DFT results

When ordered Mg$_{0.5}$Zn$_{0.5}$In$_{2}$O$_{4}$ in F$\bar{4}$3m is calculated with DFT-PBEsol, the low-frequency dielectric constant is 10.5.
We ran WC on SrYAu$_{2}$Zn$_{2}$ in P$\bar{3}$m1 (remark: doubtful: it includes the strain energy of another functional's geometry) and found that its formation energy per atom is -0.65 eV atom⁻¹.